| compound | space group | functional | calculated smallest direct gap [eV] |
|---|---|---|---|
| InGaAl2N3As | Cm | DFT-LDA | 0.689 |